Computed values

Q: What does r2SCAN+rVV10 give for C$_{21}$H$_{15}$FO (C2, monoclinic)?
A: The m$_e$* is 2.40 m0.

Task: estimate the r2SCAN+rVV10 result for C$_{15}$H$_{17}$NO$_2$S (P$\bar{1}$, triclinic).
Answer: m$_e$* 12.00 m0

Q: What does r2SCAN+rVV10 give for BiFO (Pnma, orthorhombic)?
A: The m$_e$* is 0.93 m0.

Q: What does r2SCAN give for AsOYZn (P4/nmm, tetragonal)?
A: The m$_e$* is 0.60 m0.